Calculated properties

* the reaction Ir(acac)(CO)2* → Ir(acac)(CO)* + CO* on Ir(111) precovered with 11.2 Al per nm², 1.61 nm² cell, acac: acetylacetonate: optB88-vdW//rev-vdW-DF2 (remark: the same calculation in rev-vdW-DF2 missed its lab check on clean surfaces' barriers; the surface itself rearranges; the search may have missed a lower arrangement of the layer; a lower path, on which other bonds change too, may exist; DFT didn't follow the whole path) TS energy vs. gas-phase reactant -3.43 eV
* wet-etch step in which HF in water breaks the In-P bond of the InP cluster model In(OH)2(H2O)-PH2, 6 further explicit waters, etchant at 1 mol/L, a path on which the metal first binds the new group: LC-ωPBE-D3(BJ)/SMD//B3LYP-D4 (remark: this method missed its lab check; includes the metal's uptake of water; the metal may hold too few waters) reactant-complex free energy at 25 °C, referenced to the free reactants -33.3 kJ mol⁻¹, G_rel of the first TS (H transfer) at 25 °C, referenced to the free reactants 26.9 kJ mol⁻¹, G_rel(INT1), separated-reactant reference, intact bond and no new group other than water on the metal, 25 °C -4.4 kJ mol⁻¹, relative Gibbs free energy of transition state 2 vs. separated reactants, In–F bond forming and In–O bond breaking, at 25 °C 21.4 kJ mol⁻¹, Gibbs free energy of the second intermediate (bond intact, new non-water ligand on the metal) relative to the separated reactants at 25 °C -18.6 kJ mol⁻¹, ΔG(separated reactants → product complex) at 25 °C -17.2 kJ mol⁻¹
* α-cristobalite SiO2(101) with 4.9 single silanols per nm², band of the antisymmetric Ru-C stretch of CH bonded to two C and Ru (mixed with the skeletal bend at CH bonded to two C and Ru; one mode per cell) at the reacting site before the step O-Ru(C5H5)* + HCOOH → O-Ru(O2CH)* + CpH (earlier: RuCp2 binds at O-H and loses Cp as CpH), 1.6 nm² cell: rev-vdW-DF2 (remark: such values missed their lab check in r2SCAN+rVV10) harmonic wavenumber 466 cm^-1
* a-Ga-Zn-O (cation ratio Ga:Zn = 1:2), O atom (bonded to 4 Zn; 3.38 Å from the defect) at an O vacancy (charge 0; the missing O was bonded to 4 Zn; nearest metals Zn at 1.5 Å, Zn at 1.6 Å, Zn at 1.9 Å, Zn at 2.2 Å and Zn at 3.1 Å): LAK on r²SCAN geometries (remark: such values missed their lab check; a learned potential made the glass) ¹⁷O NMR quadrupolar coupling parameter C_Q -2.60 MHz
* single Sr atom on free-standing ML 1H-MoTe2 with one empty Te column, at its deepest site: r²SCAN+rVV10 perpendicular distance from the mid-plane of the sheet 0.00 Å, Bader charge of Sr 1.48 e, Hirshfeld spin moment of Sr 0.00 μ_B, total magnetic moment 0.0 μ_B, shortest Sr–Mo distance d_min 3.60 Å, shortest Sr–Te distance d_min 3.61 Å
* amorphous In-Ga-Zn-O (In:Ga:Zn = 5:1:6), Zn atom (bonded to 4 O; 3.12 Å from the defect) at interstitial H (charge -1; as H on metal; nearest metals Zn at 1.7 Å, Zn at 1.9 Å, In at 2.3 Å, Zn at 2.5 Å and Zn at 3.1 Å): r2SCAN (remark: not checked against measurements; a learned potential made the glass; usually not the lowest form at this charge; includes a lasting rearrangement of the glass; without the cell's charged background, about 0.2 eV higher per unit of positive charge; with the core hole its sign may differ) Zn 1s XPS binding energy shift (initial-state approximation) referenced to the mean of all Zn sites in the defect-free film -0.15 eV, initial-state zinc 1s core-electron binding energy minus that of the same atom without the defect -0.07 eV
* amorphous In-Ga oxide (In:Ga = 1:2), O atom (bonded to 1 In and 2 Ga; 3.87 Å from the defect) at interstitial H (charge -1; as a hydroxyl; nearest metals Ga at 2.5 Å, Ga at 2.6 Å, In at 2.8 Å, In at 3.0 Å and In at 3.1 Å): LAK on r²SCAN geometries (remark: such values missed their lab check; a learned potential made the glass; metals trap two of the electrons, and in HSE06 such forms are almost never as stable as charge +1; includes a lasting rearrangement of the glass) ¹⁷O NMR quadrupolar coupling parameter C_Q 5.88 MHz
* gaseous GaCl2(hfac), name: dichloro(hexafluoroacetylacetonato)gallium: binary-encounter-Bethe (BEB) theory on G0W0 levels//ωB97X-D3(BJ) (remark: not checked against measurements) Maxwellian electron-impact ionization rate coefficient at Te = 2 eV 2.4e-16 m³/s, Maxwellian electron-impact ionization rate coefficient at Te = 3 eV 2.5e-15 m³/s, Maxwellian electron-impact ionization rate coefficient at Te = 5 eV 2.1e-14 m³/s, Maxwellian electron-impact ionization rate coefficient at Te = 10 eV 1.3e-13 m³/s
* reconstructed clean m-HfO2(001) surface, subsequently with O exchanged for 2 Cl (5.7 per nm²), recoil ejection of HfCl4 from the surface, kick along the outward normal to the group HfCl4 as a whole with ligands that it shared with its neighbours, which has 2 Hf-O and 3 Cl-Hf bonds to the surface and whose Hf lies 2.26 Å below the highest atom, 1.06 nm² cell at 0 K: r2SCAN average QTAIM charge of the O atoms directly bonded to it before the impulse -1.25 e
* amorphous In-Ga-Zn oxide (In:Ga:Zn = 2:1:2), In atom (neighbours O at 2.12, 2.13, 2.14, 2.17 and 2.17 Å; nearest metal Zn at 2.97 Å; 5.96 Å from the defect) at an O vacancy holding one H (charge 0; as H on metal; the missing O was bonded to 1 In and 3 Zn; nearest metals Zn at 1.8 Å, Zn at 2.3 Å, Zn at 2.3 Å, In at 3.1 Å and Zn at 3.6 Å): HSE06 on r²SCAN geometries (remark: not checked against measurements; a learned potential made the glass; this method's Ga and In couplings were 30 to 70% too small in two measured radicals; the isotropic part lacks core polarization; this form is never the stable one in HSE06) isotropic hyperfine constant A_iso of ¹¹⁵In 71.0 MHz, A_min(¹¹⁵In) (hyperfine principal value of smallest magnitude) 67.3 MHz, middle eigenvalue of the In-115 hyperfine matrix (ordered by magnitude) 68.1 MHz, largest-magnitude principal value of the ¹¹⁵In hyperfine tensor 77.5 MHz
* clean (-111) facet of m-ZrO2, ligand transfer O* + Htfac → O-H* + tfac* (tfac = trifluoroacetylacetonate), which hands tfac to a top Zr atom (originally bonded to 6 O), 1.33 nm² cell: HSE06-D3(BJ)//r²SCAN+rVV10 (remark: not checked against measurements) E_ads before reaction (negative = bound) -1.37 eV, reaction energy relative to the separated reactants -2.46 eV, reaction energy relative to the separated reactants, surface in its most stable configuration found -2.75 eV
* In2O3 in the amorphous phase, O atom (of a hydroxyl; neighbours In at 2.19 Å (which has 6 O), In at 2.32 Å (6 O), In at 2.43 Å (7 O); H at 0.976 Å; 0.98 Å from the defect) at interstitial H (charge +1; as a hydroxyl; nearest metals In at 2.4 Å, In at 2.7 Å, In at 2.7 Å, In at 2.8 Å and In at 2.8 Å): r2SCAN (remark: such values missed their lab check; a learned potential made the glass) ¹⁷O NMR quadrupolar coupling parameter C_Q -5.32 MHz, η (EFG) 0.64